crystal	space group	theory	remark	mixing enthalpy with respect to P3m1 MgZn5O6 and P3m1 MgCd5O6 [meV per atom]
MgZn2Cd3O6	P3m1	DFT (r2SCAN)	doubtful: it includes the strain energy of another functional's geometry	34.46